First-principles data

(2×1)-reconstructed silicon (100) surface with one fluorine atom bonded to each dimer atom, one impact of a neutral 50 eV Ar atom, incident at 75° from the normal, on a line that passes 1.24 Å from F 1.5 Å above the top and 0.74 Å from F 1.5 Å above the top, slab at 0 K by r²SCAN (remark: not checked against measurements; one trajectory, not a mean) => net energy change of the relaxed slab plus any departed species at rest, relative to the pristine slab and the free projectile 1.24 eV